Computed values

With PBE0, we obtain for NaIn7Si4F24 (space group P-43m) a calculated bandgap energy of 5.32 eV.